Computed values

## PbCl4 [I-42m], pressurized to 4.5 GPa
sX-LDA results
calculated Eg^dir: 2.112 eV

## ordered ZnSn0.5Ge0.5P2 [I-4], +2.4% [100]/[001] shear strain
MN15 results
calculated Eg^dir: 3.132 eV

## K2Cd2OSe2 [C2/m], -1.5% isotropic strain within the (010) plane
GW (G₀W₀@r2SCAN) results
calculated Eg^dir: 2.675 eV

## ordered Mg0.5Zn0.5SnAs2 [I-4], cell parameters taken from MgCdSn2As4
r2SCANh results
calculated Eg^dir: 0.709 eV

## BSF [P3m1]
r2SCAN+rVV10 results
calculated Eg^dir: 5.065 eV

## Ba4SbCl5 [Immm]
r2SCANh results
calculated Eg^dir: 2.052 eV

## MgGa2SnO6 [R3]
r2SCAN+D3(BJ) results
calculated Eg^dir: 3.539 eV

## BaZnO2 [Cmcm]
HSE06 results
calculated Eg^dir: 3.849 eV

## YVO4 [I41/a], cell parameters taken from ScVO4
HSE03 results
calculated Eg^dir: 4.165 eV
measured: unstrained YVO4 (I41/amd): band gap = 3.5 eV (host of activated phosphor)

## AlS [Fmm2]
DD-r2SCANH results
calculated Eg^dir: 3.967 eV

## monoclinic Y2O3, +3.38% [100]/[010] shear strain
SOGGA results
calculated Eg^dir: 4.134 eV
measured: unstrained Y2O3 (Ia-3): band gap = 5.5 eV

## GaMoO4F [P4/nmm], at 8 GPa
evGW@r2SCAN results
calculated Eg^dir: 6.615 eV

## MgTl2SiSe4 [I-42m], +1% isotropic strain within the (001) plane
TASK results
calculated Eg^dir: 1.897 eV

## ZnSiSb2 [I-42d], +1% biaxial strain parallel to (100), zero out-of-plane strain
HSE06 results
calculated Eg^dir: 1.158 eV
strain energy per atom: 2.186 meV/atom
mean in-plane stress (negative in compression): 1.238 GPa

## CsRbThSrS4 [P2/m]
HSE06 results
calculated Eg^dir: 3.201 eV

## ordered Sn0.5Ge0.5Se0.5Te0.5 [P21/m], +2% uniaxial deformation along [010], cell otherwise fixed
DD-PBE0 results
remark: doubtful: the step to a band edge, which was taken from another method's bands, may not hold here
calculated Eg^dir: 0.718 eV

## Pb2SnSTe2 [P-3m1]
EV93 results
calculated Eg^dir: 0.646 eV

## CsIF [I4/mmm], cell parameters taken from CsBrF
HSE06 results
calculated Eg^dir: 3.519 eV

## ZrP2O6F2 [P-3m1], +1% biaxial strain in the (0001) plane
B3LYP results
calculated Eg^dir: 6.194 eV

## In2Al2N3As [C2], cell parameters taken from In2Al2N3P
HSE06 results
calculated Eg^dir: 0.968 eV

## InGa3Te2S2 [P3m1], at 1.5 GPa
r2SCAN+D3(BJ) results
calculated Eg^dir: 0.314 eV

## CdInGaSe2Te2 [C2], +1.2% uniaxial strain along [001]
HSE06 results
calculated Eg^dir: 1.762 eV

## CsZn4BiAs2 [P4/mmm], +2% uniaxial deformation along [001], cell otherwise fixed
HISS results
remark: doubtful
calculated Eg^dir: 0.385 eV

## CsRb3TeHI [Imm2]
HSE06 results
calculated Eg^dir: 2.848 eV

## Sr2LuSbO6 [C2/m]
AM05 results
calculated Eg^dir: 3.340 eV

## Y2Ga2AlN5 [R3m]
r2SCAN+rVV10 results
calculated Eg^dir: 1.999 eV

## In3GaTe4 [R3m]
HSE06+D3(BJ) results
calculated Eg^dir: 0.834 eV
reciprocal of the direction-averaged inverse hole effective mass: 0.178 m₀
arithmetic mean of the Voigt and Reuss shear moduli: 17.90 GPa
VRH Young's modulus: 44.71 GPa
C11: 66.83 GPa
C12: 20.33 GPa

## ordered CdS0.75Te0.25 [Cm]
HSEsol+SOC results
calculated Eg^dir: 1.130 eV
reciprocal of the direction-averaged inverse hole effective mass: 0.323 m₀
arithmetic mean of the Voigt and Reuss shear moduli: 17.19 GPa
VRH Young's modulus: 46.89 GPa
Poisson's ratio from the Hill-averaged bulk and shear moduli: 0.364
aggregate compressional wave velocity VP: 3.916 km/s

## ordered CdI1.5Cl1.5 [C2], +3% isotropic strain within the (001) plane
sX-LDA results
calculated Eg^dir: 3.163 eV

## Cs4KCuO2Te [P4/mmm], cell parameters taken from Cs4KCuO2Se
PBEsol results
calculated Eg^dir: 0.877 eV

## Cs2MgH4 [I4/mmm]
DD-RSH-CAM results
calculated Eg^dir: 5.426 eV

## CdI2-type SiS2 [P-3m1], +1% strain applied along the [11-20] axis
ωB97X results
calculated Eg^dir: 7.540 eV